Compound; System; Theory; Remark; Result
bare monoclinic HfO2(-111); ordered monolayer of the phosphonic acid C10H6F17O3P (R-PO(OH)2 → RPO3H* + H*, R = 1H,1H,2H,2H-perfluorodecyl, H* on a surface anion), 3.44 molecules per nm², 3 per cell; r²SCAN+rVV10 on rev-vdW-DF2 geometries; "this kind of calculation missed its lab check; such changes were mostly too negative"; WF shift vs. uncoated substrate (flat-band vacuum-level step) 0.50 eV
bare W(110) substrate; ordered monolayer of the amine C6H7N (R-NH2 → RNH2*, R = phenyl), 4.04 molecules per square nanometre, with 2 in the computational cell; BEEF-vdW on rev-vdW-DF2 geometries; "this kind of calculation missed its lab check; such changes were mostly too negative"; Φ_coated − Φ_uncoated -2.05 eV
bare Au(111) substrate; ordered monolayer of the phosphonic acid C12H27O3P (R-PO(OH)2 → RPO3* + H2, R = dodecyl), 3.43 molecules per square nanometre, with 1 in the computational cell; r²SCAN+rVV10 on rev-vdW-DF2 geometries; "this kind of calculation missed its lab check; such changes were mostly too negative; without the herringbone reconstruction"; Φ_coated − Φ_uncoated 0.14 eV
bare Ag(111) substrate; ordered monolayer of the phosphonic acid C12H27O3P (R-PO(OH)2 → RPO3H* + ½ H2, R = dodecyl), 3.97 molecules per square nanometre, with 2 in the computational cell; optB88-vdW on rev-vdW-DF2 geometries; "this kind of calculation missed its lab check; such changes were mostly too negative; noisy by about 0.05 eV"; Φ_coated − Φ_uncoated -0.57 eV
bare rutile SnO2(110); ordered monolayer of the thiol C4H10S (R-SH → RS* + H*, R = butyl, H* on a surface anion), 2.33 molecules per nm², 1 per cell; optB88-vdW on rev-vdW-DF2 geometries; "this kind of calculation missed its lab check; sensitive to the slab's thickness; such changes were mostly too negative"; WF shift vs. uncoated substrate (flat-band vacuum-level step) -1.33 eV
bare Cu(100) substrate; ordered monolayer of the thiol C11H24S (R-SH → RS* + ½ H2, R = undecyl), 3.94 molecules per square nanometre, with 1 in the computational cell; optB88-vdW on rev-vdW-DF2 geometries; "this kind of calculation missed its lab check; without the metal adatoms that real thiolates bind; such changes were mostly too negative; noisy by about 0.05 eV"; Φ_coated − Φ_uncoated -1.47 eV
bare Ru(0001) substrate; ordered monolayer of the carboxylic acid C12H24O3 (R-COOH → RCOO* + ½ H2, R = 11-hydroxyundecyl), 4.54 molecules per square nanometre, with 2 in the computational cell; rev-vdW-DF2; "this kind of calculation missed its lab check; such changes were mostly too negative"; Φ_coated − Φ_uncoated -1.88 eV
clean monoclinic WO3(001); ordered monolayer of the thiol C6H6S (R-SH → RS* + H*, R = phenyl, H* on a surface anion), 1.84 molecules per square nanometre, with 1 in the computational cell; rev-vdW-DF2; "this kind of calculation missed its lab check; such changes were mostly too negative; protons moved, so the layer isn't quite the equation's product"; WF shift vs. uncoated substrate (flat-band vacuum-level step) -1.20 eV
bare α-Al2O3(0001); ordered monolayer of the alcohol C10H5F17O (R-OH → RO* + H*, R = 1H,1H,2H,2H-perfluorodecyl, H* on a surface anion), 3.41 molecules per nm², 2 per cell; BEEF-vdW on rev-vdW-DF2 geometries; "this kind of calculation missed its lab check; such changes were mostly too negative"; WF shift vs. uncoated substrate (flat-band vacuum-level step) 1.11 eV
hydroxylated α-quartz SiO2(0001) (9.7 geminal silanols/nm²); ordered monolayer of the aminosilane C15H35NOSi (O-H* + R-SiMe2(NMe2) → O-SiMe2R* + HNMe2, R = 11-hydroxyundecyl), 2.44 molecules per square nanometre, with 2 in the computational cell; optB88-vdW on rev-vdW-DF2 geometries; "this kind of calculation missed its lab check; such changes were mostly too negative"; WF shift vs. uncoated substrate (flat-band vacuum-level step) -1.26 eV
bare Cu2O(111); ordered monolayer of the sulfonic acid C8H18O3S (R-SO3H → RSO3* + H*, R = octyl, H* on a surface anion), 3.23 molecules per nm², 1 per cell; optB88-vdW on rev-vdW-DF2 geometries; "this kind of calculation missed its lab check; such changes were mostly too negative; a non-stoichiometric surface may be more stable; includes a rearrangement of the surface"; WF shift vs. uncoated substrate (flat-band vacuum-level step) -0.79 eV
bare Ir(111) substrate; ordered monolayer of the carboxylic acid C19H38O2 (R-COOH → RCOO* + ½ H2, R = octadecyl), 3.93 molecules per square nanometre, with 1 in the computational cell; optB88-vdW on rev-vdW-DF2 geometries; "this kind of calculation missed its lab check; such changes were mostly too negative; noisy by about 0.05 eV"; Φ_coated − Φ_uncoated -2.03 eV
bare Mo(110); ordered monolayer of the sulfonic acid C12H26O3S (R-SO3H → RSO3* + ½ H2, R = dodecyl), 4.77 molecules per nm², 1 per cell; optB88-vdW on rev-vdW-DF2 geometries; "this kind of calculation missed its lab check; such changes were mostly too negative; noisy by about 0.05 eV"; Φ_coated − Φ_uncoated -3.06 eV
bare TiN(100) surface; ordered monolayer of the thiol C12H10S (R-SH → RS* + ½ H2, R = biphenyl-4-yl), 3.74 molecules per square nanometre, with 1 in the computational cell; optB88-vdW on rev-vdW-DF2 geometries; "this kind of calculation missed its lab check; such changes were mostly too negative; noisy by about 0.05 eV"; Φ_coated − Φ_uncoated 0.86 eV
bare wurtzite ZnO(10-10); ordered monolayer of the phosphonic acid C8H19O3P (R-PO(OH)2 → RPO3H* + H*, R = octyl, H* on a surface anion), 2.39 molecules per square nanometre, with 2 in the computational cell; rev-vdW-DF2; "this kind of calculation missed its lab check; such changes were mostly too negative; protons moved, so the layer isn't quite the equation's product"; WF shift vs. uncoated substrate (flat-band vacuum-level step) -0.12 eV
bare Co(0001) substrate; ordered monolayer of the thiol C12H23F3S (R-SH → RS* + ½ H2, R = 12,12,12-trifluorododecyl), 3.17 molecules per square nanometre, with 1 in the computational cell; rev-vdW-DF2; "this kind of calculation missed its lab check; such changes were mostly too negative"; Φ_coated − Φ_uncoated -0.97 eV